First-principles data

Formula  Symmetry  Case  Functional  Result  observed
K2PbI4  I4/mmm, tetragonal  -  r2SCAN meta-GGA  magnetic moment 0.00 μB/atom  -
RbH2SBr  Pmma, orthorhombic  -  G0W0@r2SCAN  offset of the lowest direct bandgap above the fundamental bandgap in one-shot GW before excitonic corrections 0.00 eV  -
SrPd2B2C  I4/mmm, tetragonal  -  r2SCAN meta-GGA  volume per atom 13.4 Å³/atom  -
CsCo2(PO4)2  I-4, tetragonal  -  r2SCAN meta-GGA  volume per atom 19.1 Å³/atom  -
Y2GeI2  R-3m, rhombohedral  -  DFT (PBE)  D_calc 4.66 g/cm³; energy above the lowest-energy combination of other phases -47 meV per atom; cohesive energy Ec 4.21 eV atom⁻¹  -
MnSbF8  C2/m, monoclinic  -  r2SCAN+U+rVV10  enthalpy of formation -2.53 eV atom⁻¹  -
Na3Cu7S7  R3m, rhombohedral  -  r2SCAN meta-GGA  enthalpy of formation -0.60 eV atom⁻¹  -
GeO2  P63mc  -  r2SCAN meta-GGA  enthalpy of formation -1.72 eV atom⁻¹  GeO2 (hexagonal, P3121): formation enthalpy -551 kJ/mol (298 K)
Ba3SrB8O16  Pnc2, orthorhombic  -  r2SCAN+rVV10  D_calc 3.73 g/cm³; energy above the lowest-energy combination of other phases 24 meV per atom; cohesive energy Ec 6.66 eV atom⁻¹  -
GdMgAg2  Fm-3m, cubic  -  the free ion's multiplets  free-ion μ_eff of the f ion at 300 K 7.9 μ_B  -
MnGeO4  Cmmm, orthorhombic  -  r2SCAN+U  maximum on-site magnetic moment 2.57 μ_B; magnetization 0.00 T; E(lowest non-FM order) − E(FM) -7 meV per magnetic atom  -
H5P3O10  Cm  no spin  r2SCAN+rVV10  D_calc 2.44 g/cm³; cohesive energy Ec 4.59 eV atom⁻¹  -